Calculated properties

## IrCo<sub>2</sub>Ni [P4/mmm], at 16 GPa
MACE-MPA-0 (machine-learned potential) results
volume: 11.4 Å^3/atom

## Ba2PbSn3O9 [P4/mmm], at 7.5 GPa
DFT-PBE results
calculated direct gap E<sub>g</sub>,dir: 1.845 eV

## ZrMo<sub>2</sub>O<sub>8</sub> [C2/c], -2% uniaxial strain along [100]
DFT-PBE results
calculated bandgap: 2.83 eV

## MoTi<sub>7</sub>N<sub>8</sub> [P2/m]
GFN1-xTB (tight binding) results
bulk elastic modulus: 193 GPa